First-principles data

SnSr₂Se₄ [Ama2], (100)-oriented surface | r²SCAN+rVV10 | γ_surf 0.5 J m⁻²
Ga₂RhMg [Fm3̄m] | DFT-r2SCAN | theoretical density 7.42 g/cc | E_hull (compound itself excluded from the hull) 205 meV/atom | atomization energy per atom 3.57 eV per atom | density of states at the Fermi energy 0.27 per eV per atom
GaCu₂Sc [P4/mmm], (110)-oriented surface, slab: large | learned potential, on a structure that it relaxed and DFT didn't | machine-learning force field (MLFF) adsorption energy ΔE_ads of H at a geometry relaxed only with the MLFF -0.53 eV | machine-learning force field (MLFF) adsorption energy ΔE_ads of S at a geometry relaxed only with the MLFF -2.84 eV | ΔE_H* − ΔE_S* (ML potential, geometry relaxed by the same potential and not by DFT) 2.31 eV
Na2Zn11S12 [P-3m1] | r²SCAN+rVV10 | V/N 19 A^3/atom
K2Mo3O10 [C2/c] | DFT-HSE06 | calculated energy gap 4.8 eV
Ti₆Hf₂N₈Te [I4/mmm], He interstitial (Heᵢ) | DFT-r2SCAN | change in total magnetization of the cell upon insertion of one He atom 0.00 μB
lithium digermanate (Li₂Ge₂O₅) [Ccc2] | DD-RSH-CAM with spin-orbit coupling | calculated E_g^dir − E_g (DD-RSH-CAM) 0.12 eV
NiMgSi₂O₆ [P2₁/c] | r²SCAN+U | bulk modulus B 128 GPa
Sr3SiO [P63/m] | DFT-HSE06 | magnetic moment 0.0 μB/atom
AlFe₂GeSi [Pmma] | DFT-r2SCAN | largest atomic magnetic moment 0.90 μB | magnetisation μ_0M 0.00 T | Fermi-level spin polarization magnitude 0.00 % | E(lowest non-FM order) − E(FM) -7 meV per magnetic atom
Zn₅Y₂₆SrBaS₂₃ [P4/mmm] | DFT-r2SCAN | modulus of rigidity 51 GPa | Young's modulus (Y) 126 GPa
Zr₅Sb₄ [P6₃/mcm] | DFT-r2SCAN | ΔH_f -0.8 eV per atom